When the etch step (*Si)2(*SiCl)SiCl + Cl(g) → Si-Cl-Si, with the radical bridging the two atoms whose bond has parted (Cl• breaking the Si-Si dimer bond; doped with As; As in place of a subsurface Si, two bonds from the site) on (100) silicon with a 2×1 dimer reconstruction and every dimer atom singly Cl-terminated (in-plane cell area of 1.18 nm²) is calculated with HSE06-D3(BJ)//r2SCAN+rVV10 (remark: for very heavy doping, and the dopant's effect is uncertain by about 0.1 eV; its electronic state is in doubt; its k-points omit Γ, so the gap may be too wide), the computed thin-slab band gap including surface states after the reaction step and removal of any gaseous product is 0.16 eV, the position of the slab's highest occupied electronic level after the step and loss of any gaseous product (vacuum level set to zero) is -4.30 eV and the bottom of the slab's unoccupied states relative to vacuum at the end of the step, with any evolved gas removed is -4.13 eV.
We ran HSE06-D3(BJ)//r2SCAN+rVV10 on the reaction O-SiH2(NEt2)* + H2 → O-SiH3* + HNEt2 (co-reactant's ligand exchange; following O-H* + SiH2(NEt2)2 → O-SiH2(NEt2)* + HNEt2; the grafted Si is bonded to one O of the surface) on (101)-oriented alpha-cristobalite SiO2 with a silanol number of 4.9 OH/nm2 (all single silanols) (simulation cell of area 1.63 nm²) and found that its computed HOMO–LUMO gap of the thin slab before reaction (including surface states) is 6.03 eV, its E_HOMO (slab, vs. vacuum, before reaction) is -6.91 eV, its pre-reaction slab LUMO (vs. vacuum) is -0.88 eV, its computed HOMO–LUMO gap of the thin slab at the TS (including surface states) is 4.88 eV, its computed thin-slab band gap including surface states after the reaction and removal of any gaseous product is 7.51 eV and its ε_HOMO of the product slab relative to the vacuum level after removal of any volatile product is -8.80 eV.
When the etch step (*N)2(*NH)SiF + FNO(g) → (*N)2SiF2 + *NH(NO) (FNO breaking the Si-N back bond (to *NH)) on β-Si3N4(0001) with 6.0 F and 6.0 NH per nm² (1.50 nm² cell) is calculated with r2SCAN+rVV10 (remark: one edge is a state of the slab's back), the computed HOMO–LUMO gap of the thin slab before the step, including surface states is 4.59 eV and the computed bandgap of the thin slab with surface states in the adsorbed-product configuration is 2.92 eV.
When the etch step (*Ge)2(*GeH)Ge• + C2F6(g) → (*Ge)2(*GeH)GeF + CF3(CF2)(g) (the dangling bond taking F from C2F6) on (100) germanium with a 2×1 dimer reconstruction and every dimer atom singly H-terminated (in-plane cell area of 1.28 nm²) is calculated with r2SCAN+rVV10 (remark: its k-points omit Γ, so the gap may be too wide), the computed HOMO–LUMO gap of the thin slab before the step, including surface states is 0.75 eV, the computed HOMO–LUMO gap of the thin slab at the transition state, including surface states is 0.74 eV and the computed thin-slab band gap including surface states after the reaction step and removal of any gaseous product is 1.39 eV.
When the etch step *Ga + *OH + HBr(g) → *Ga-Br + H2O(g) (HBr turning OH into H2O) on Ga2O3(010) (β phase) with a hydroxylated surface of 5.8 terminal and 5.8 bridging OH per square nanometre (in-plane cell area of 1.37 nm²) is calculated with HSE06-D3(BJ)//r2SCAN+rVV10, the computed HOMO–LUMO gap of the thin slab before the step, including surface states is 4.62 eV, the HOMO level of the slab before the etch step (E_vac = 0) is -7.80 eV, the E_LUMO (slab, before reaction, vs. vacuum) is -3.18 eV, the computed thin-slab band gap including surface states after the reaction step and removal of any gaseous product is 3.69 eV, the position of the slab's highest occupied electronic level after the step and loss of any gaseous product (vacuum level set to zero) is -7.31 eV and the bottom of the slab's unoccupied states relative to vacuum at the end of the step, with any evolved gas removed is -3.62 eV.
When the etch step CH3Cl(g) → CH3 (on 1 O) + Cl (on 1 Ge) (CH3Cl breaking its C-Cl bond) on bare rutile GeO2(110) (1.07 nm² cell) is calculated with HSE06-D3(BJ)//r2SCAN+rVV10 (remark: sensitive to the slab's thickness), the computed HOMO–LUMO gap of the thin slab before the step, including surface states is 3.49 eV, the HOMO level of the slab before the etch step (E_vac = 0) is -9.17 eV, the E_LUMO (slab, before reaction, vs. vacuum) is -5.68 eV, the computed HOMO–LUMO gap of the thin slab at the transition state, including surface states is 3.35 eV and the computed bandgap of the thin slab with surface states in the adsorbed-product configuration is 3.33 eV.